{"formula": "the gas-phase dissociation CF3CH2 → CF3CH + H", "case": "parent molecule: 2,2,2-trifluoroethyl radical", "xc": "B2GP-PLYP-D3(BJ)//ωB97X-D3(BJ)", "remark": "not checked against measurements", "bond dissociation energy D_0 [eV]": 4.75}
{"formula": "cleavage of the Ir(OH)–Cl bond in gas-phase IrCl(OH)", "xc": "B2GP-PLYP-D3(BJ)//ωB97X-D3(BJ)", "remark": "not checked against measurements", "bond dissociation energy D_0 [eV]": 3.95}
{"formula": "cleavage of the Fe(CO)4–Br bond in gas-phase FeBr(CO)4", "xc": "r²SCAN-D4//ωB97X-D3(BJ)", "remark": "not checked against measurements; a ground state's spin is unsure", "bond dissociation energy D_0 [eV]": 2.66}
{"formula": "the gas-phase dissociation TiCp(OMe)2 → Ti(OMe)2 + Cp", "xc": "B2GP-PLYP-D3(BJ)//ωB97X-D3(BJ)", "remark": "not checked against measurements", "bond dissociation energy D_0 [eV]": 4.09}
{"formula": "cleavage of the Pt(OH)2–O bond in gas-phase PtO(OH)2", "xc": "PBE0-D3(BJ)//ωB97X-D3(BJ)", "remark": "not checked against measurements; a ground state's spin is unsure", "bond dissociation energy D_0 [eV]": 3.01}
{"formula": "cleavage of the LuCl–O bond in gas-phase LuOCl", "xc": "r²SCAN-D4//ωB97X-D3(BJ)", "remark": "not checked against measurements", "bond dissociation energy D_0 [eV]": 6.12}
{"formula": "cleavage of the CF3OCHF–F bond in gas-phase CF3OCHF2", "case": "parent molecule: difluoromethyl trifluoromethyl ether", "xc": "B2GP-PLYP-D3(BJ)//ωB97X-D3(BJ)", "remark": "not checked against measurements", "bond dissociation energy D_0 [eV]": 5.16}
{"formula": "gas-phase dissociation InMe2(NC4H8) → InMe2 + NC4H8", "case": "ligand: pyrrolidino", "xc": "ωB97M-V//ωB97X-D3(BJ)", "remark": "not checked against measurements", "bond dissociation energy D_0 [eV]": 2.65}
{"formula": "gas-phase dissociation InCl2(OMe) → InCl2 + OCH3", "xc": "ωB97M-V//ωB97X-D3(BJ)", "remark": "not checked against measurements", "bond dissociation energy D_0 [eV]": 2.84}
{"formula": "gas-phase dissociation tBuCHO → tBu + HCO", "case": "parent molecule: 2,2-dimethylpropanal", "xc": "r²SCAN-D4//ωB97X-D3(BJ)", "remark": "not checked against measurements", "bond dissociation energy D_0 [eV]": 3.07}
{"formula": "cleavage of the LaCl2(PH3)–Cl bond in gas-phase LaCl3(PH3)", "xc": "B2GP-PLYP-D3(BJ)//ωB97X-D3(BJ)", "remark": "not checked against measurements", "bond dissociation energy D_0 [eV]": 5.54}
{"formula": "gas-phase dissociation AlMe(OEt) → AlMe + OEt", "xc": "ωB97M-V//ωB97X-D3(BJ)", "remark": "not checked against measurements; a structure keeps a stray imaginary mode", "bond dissociation energy D_0 [eV]": 3.16}